DFT results

crystal & case & method & remark & result \\
\hline
SiCl$_{3}$ + NH$_{3}$ abstraction channel of the gas-phase SiHCl$_{3}$ + NH$_{2}$ reaction & - & r2SCAN-D4//ωB97X-D3(BJ) & the same calculation in ωB97M-V missed its lab check on activation energies & doublet TS enthalpy relative to isolated reactants (T = 298 K) -3.9 kJ mol⁻¹ \\
the gas-phase ligand exchange SiF4 + Si2H6 → SiHF3 + SiH3SiH2F & - & CCSD(T)//ωB97X-D3(BJ) & not checked against measurements & ΔH‡ (298 K, singlet path, vs. separated reactants) 185.5 kJ mol⁻¹ \\
oxidative addition of HCl to Ir(acac)(CO)$_{2}$ to form IrH(acac)Cl(CO)$_{2}$ in the gas phase & acac: acetylacetonate & ωB97M-V//ωB97X-D3(BJ) & this method missed its lab check on activation energies & ΔH‡ (298 K, singlet path, vs. separated reactants) 78.7 kJ mol⁻¹ \\
vapor-phase N$_{2}$H$_{4}$ addition to MoO$_{2}$Cl$_{2}$ producing MoO(NH$_{2}$NH)(OH)Cl$_{2}$ & - & PBE0-D3(BJ)//ωB97X-D3(BJ) & not checked against measurements & ΔH‡ (298 K, singlet path, vs. separated reactants) 49.1 kJ mol⁻¹ \\
gas-phase reaction MoCpH(CO)3 + NH3 → MoCp(NH2)(CO)3 + H2 & - & ωB97M-V//PBE0-D3(BJ) & not checked against measurements; the barrier from the reactants' complex may be much higher & one-step activation enthalpy at 298 K relative to the separated reactants 281.5 kJ mol⁻¹; single-step Gibbs energy of the transition state relative to separated reactants at 298 K and 1 bar 326 kJ mol⁻¹; single-step Gibbs energy of the transition state relative to separated reactants at 500 K and 1 bar 357 kJ mol⁻¹; single-step Gibbs energy of the transition state relative to separated reactants at 700 K and 1 bar 387 kJ mol⁻¹ \\
gas-phase reaction Al(CH3)2Cp → Al(CH3) + cyclo[CH(CH3)CHCHCHCH] & - & RPBE//PBE0-D3(BJ) & the same calculation in ωB97M-V missed its lab check on main-group barriers & enthalpy barrier at 298 K for one step 282.8 kJ mol⁻¹ \\
the gas-phase reaction Si(nPr)(OMe)3 + HF → Si(nPr)F(OMe)2 + MeOH & - & ωB97M-V//PBE0-D3(BJ) & not checked against measurements; the barrier from the reactants' complex may be much higher & one-step activation enthalpy at 298 K relative to the separated reactants 45.5 kJ mol⁻¹; single-step Gibbs energy of the transition state relative to separated reactants at 298 K and 1 bar 95 kJ mol⁻¹; single-step Gibbs energy of the transition state relative to separated reactants at 500 K and 1 bar 128 kJ mol⁻¹; single-step Gibbs energy of the transition state relative to separated reactants at 700 K and 1 bar 160 kJ mol⁻¹ \\
the gas-phase reaction SiH3Me + NH3 → SiH2Me(NH2) + H2 & - & ωB97M(2)//PBE0-D3(BJ) & not checked against measurements; the barrier from the reactants' complex may be much higher & one-step activation enthalpy at 298 K relative to the separated reactants 175.3 kJ mol⁻¹ \\